DFT results

monoclinic HfO₂ [P2₁/c, no. 14], Ta–C defect pair (Ta_Hf–C_O), net charge +2, oxygen site of coordination number 3, defect symmetry C1 | HSE06 at r2SCAN's lattice | bond length C-O (at the defect) 1.430 Å
alpha-quartz SiO2 [P3221], Al on Si's site next to C on O's site, charge +3, C1 symmetry | r²SCAN (remark: the structure may be metastable in r2SCAN) | bond length C-O (at the defect) 1.116 Å | net spin moment 0 μB